First-principles data

1. HfO2 (Pca21), N on O's site, charge +2, spin 1/2, on the O site with 3 Hf at a mean 2.10 Å, about C1 symmetry, nucleus: Hf with 6 O at 2.05 to 2.20 Å and 1 N at 2.20 Å, 2.2 Å from the atom with the most spin: hybrid DFT (HSE06) (remark: the electron may be partly the host's own; the isotropic part lacks core polarization) isotropic component of the ¹⁷⁷Hf hyperfine tensor -13.9 MHz, axial part (A∥ − A_iso)/2 of the ¹⁷⁷Hf hyperfine tensor -0.23 MHz